Simulation summary

| compound | space group | functional | remark | alloy formation energy referenced to the Im-3m phases of strontium and barium [meV/atom] |
|---|---|---|---|---|
| Ba3Sr | Fm-3m | WC | doubtful: it includes the strain energy of another functional's geometry | 3.671 |